DFT results

[PBEsol on HSE06 geometries] c-Si, complex of gold on a lattice site and indium on a lattice site, charge 0, spin 1, about C3v symmetry, nucleus: Si with 3 Si at 2.34 to 2.36 Å and 1 Au at 2.40 Å, 2.4 Å from the atom with the most spin, mean of 3 alike (remark: the ground state is unsure; the isotropic part lacks core polarization): isotropic ²⁹Si hyperfine coupling a = -27.8 MHz, axial ²⁹Si hyperfine coupling b (A∥ = a + 2b) = -11.0 MHz
[DD-PBE0 on HSE06 geometries] 3C-SiC (F-43m), interstitial Si, 3C polytype, charge +2, spin 1, about C3v symmetry, nucleus: Si with 4 C at 1.81 to 2.00 Å and 1 Si at 2.40 Å, 2.4 Å from the atom with the most spin, mean of 3 alike (remark: the ground state is unsure; the cell is far too small for this state; the isotropic part lacks core polarization): isotropic ²⁹Si hyperfine coupling a = -3.94 MHz, axial ²⁹Si hyperfine coupling b (A∥ = a + 2b) = -1.75 MHz